DFT results

| Compound | Space group | Case | Method | Remark | Result |
|---|---|---|---|---|---|
| AgBI4 | I-4 | - | HSE06 | - | calculated E_gap 3.7 eV |
| AuRa | Cmcm, no. 63 | - | PBEsol | - | heat of formation -0.6 eV per atom |
| β-zirconium nitride iodide | - | - | r2SCAN | - | m*_DOS,e 2.76 m0; lightest-direction m_e* (r2SCAN) 0.56 m0; largest principal value of the conduction-band effective mass tensor 30.38 m0; energy of the next band above the CBM at the same k-point, relative to the CBM 1.26 eV; density of states effective mass of holes m_dh 1.51 m0; hole effective mass in the lightest direction 0.62 m0 |
| Ca2H4Pd | I4mm, no. 107 | - | r2SCAN | - | mass density 3.59 g cm⁻³; cohesive energy 3.01 eV per atom; DOS at the Fermi level 0.346 per eV per atom |
| O23Si12 | P1, no. 1 | - | r2SCAN | - | effective mass of electrons 0.79 m0 |
| Li4Pb7 | Immm, no. 71 | - | r²SCAN+rVV10 | - | mass density 8.88 g cm⁻³; cohesive energy 2.75 eV per atom; DOS at the Fermi level 0.361 per eV per atom |
| AsO6ScSr2 | I4/m, no. 87 | - | PBEsol | without LO-TO splitting | highest optical phonon frequency at Γ 791 cm⁻¹ |
| CoPPd | P4/nmm, no. 129 | - | PBEsol | - | phonon-limited temperature coefficient of resistivity α (300 K) 0.37 % per K |
| ordered Sr0.5Ca0.5Cu | P-6m2, no. 187 | - | r2SCAN | - | r2SCAN electron-phonon resistivity at 300 K in the lowest-resistivity direction 11.87 uOhm cm; resistivity anisotropy ρ_max/ρ_min (r2SCAN) 1.05; electrical resistivity due to phonon scattering at 77 K, calculated with Ziman's formula and the r2SCAN functional 2.31 uOhm cm; phonon-limited temperature coefficient of resistivity α (r2SCAN, 300 K) 0.35 % per K; Drude relaxation time at 300 K (r2SCAN) 24.0 fs; r2SCAN plasma frequency 4.11 eV |
| O9Ti4Tl2 | C2/m, no. 12 | - | r2SCAN | - | effective mass of electrons 2.90 m0 |
| zirconium diarsenide | I4/mmm, no. 139 | - | r2SCAN | - | mass density 6.87 g cm⁻³; formation energy with respect to competing phases 89 meV/atom; cohesive energy 4.68 eV per atom; DOS at the Fermi level 0.27 per eV per atom |
| Cu10NiTe8Zn | P-4, no. 81 | - | r2SCAN | - | mean atomic volume 21 Å3/atom |
| AgLuS2 | I41md, no. 109 | - | r²SCAN+rVV10 | - | mean atomic volume 21 Å3/atom |
| B3CNb5 | Cmcm, no. 63 | - | r2SCAN | - | heat of formation -0.7 eV per atom |
| defect chalcopyrite zinc indium telluride | - | - | r²SCAN with spin-orbit coupling | - | Rashba parameter at the VBM (r2SCAN) 0.21 eV Å; valley splitting energy at the top of the valence band with the r2SCAN meta-GGA 0.000 meV |
| Cl6Li3Tl | C2, no. 5 | - | r²SCAN+rVV10 | - | heat of formation -1.6 eV per atom |
| Al3B3BeO12Th | R32, no. 155 | - | r2SCAN | - | mass density 4.85 g cm⁻³; cohesive energy 6.72 eV per atom |
| Ru2TiV | Fm-3m, no. 225 | - | r2SCAN | - | highest magnetic moment on any atom 0.67 Bohr magnetons; saturation magnetic polarisation J_s 0.00 T; abs(P(E_F)) 0.0 %; energetic preference for ferromagnetism over the lowest-lying alternative ordering -12 meV per magnetic atom |
| ClK2NO2 | Pmc21, no. 26 | - | HSE06+D3 | - | calculated E_gap 4.2 eV |
| B4F3HO5 | P1, no. 1 | gap: G0W0 | the Bethe-Salpeter equation (on r²SCAN's bands, from G0W0's gap) | - | calculated first bright exciton energy (based on the G0W0 gap) 10.02 eV |
| K2O6ScTc | Fm-3m, no. 225 | - | r2SCAN | - | calculated minimum direct band gap 0.95 eV |
| ordered KTa0.5Nb0.5O3 | R3m, no. 160 | temperature: 300, grain: 20 | r2SCAN | - | max. principal κ_L (300 K, BTE, r2SCAN) 8.46 W/m·K; isotope-pure κ_ph at T = 300 K, averaged over directions (BTE, r2SCAN) 8.42 W/m·K; fractional four-phonon contribution to the inverse lifetime of heat-carrying phonons at 300 K from Boltzmann transport theory at the r2SCAN level 9 %; cutoff MFP giving half of the total lattice thermal conductivity at 300 K by the BTE with the r2SCAN meta-GGA 11.7 nm |
| TiPd5Cd2 | I4/mmm | - | r2SCAN | - | calculated E_gap 0.0 eV |
| B2F2O3Pb | P31m, no. 157 | - | r²SCAN, static, by perturbation theory | - | static Kurtz–Perry effective NLO coefficient d_KP 1.75 pm/V; maximum co-polarised NLO coefficient d in the static limit 2.14 pm/V |
| Cl3FRbSb | P21/m, no. 11 | - | r2SCAN | - | mean atomic volume 34 Å3/atom |
| LiCdSb | F-43m | - | HSE06 | - | heat of formation -0.4 eV per atom |
| CsCl-type InLa | Pm-3m, no. 221 | - | r2SCAN | - | r2SCAN electron-phonon resistivity at 300 K in the lowest-resistivity direction 46.01 uOhm cm; resistivity anisotropy ρ_max/ρ_min (r2SCAN) 1; electrical resistivity due to phonon scattering at 77 K, calculated with Ziman's formula and the r2SCAN functional 10.65 uOhm cm; phonon-limited temperature coefficient of resistivity α (r2SCAN, 300 K) 0.339 % per K; Drude relaxation time at 300 K (r2SCAN) 10.6 fs; r2SCAN plasma frequency 3.17 eV |
| InPd2Y2 | Cmmm, no. 65 | - | r2SCAN | - | net magnetic moment μ 0.0 μ_B/atom |
| Ga2N2OSr3 | I4/mmm, no. 139 | - | r2SCAN | - | heat of formation -1.3 eV per atom |
| CaO5Zn4 | I-4, no. 82 | - | r2SCAN | - | mean atomic volume 13 Å3/atom |
| In4P2Rb | I4/mmm, no. 139 | - | PBEsol | - | heat of formation -0.1 eV per atom |
| As2BaMo2 | P-6m2, no. 187 | - | r²SCAN+rVV10 | - | net magnetic moment μ 0.0 μ_B/atom |